Calculated properties

GGA-PBEsol gives interstitial helium atom at the 1/2⟨111⟩ screw dislocation in cubic tantalum (Ta) (Im-3m) (Burgers vector 1/2⟨111⟩, line along ⟨111⟩, one defect per 8.5 Å of line) a He nearest-neighbour distance at the dislocation core of 1.99 Å, a Löwdin charge on He at the dislocation core of 0.26 e, a distance from the dislocation core center to the most stable site of 7.6 Å and a ΔV/V (Voronoi) of its most favorable site in the clean core of 0.4 %.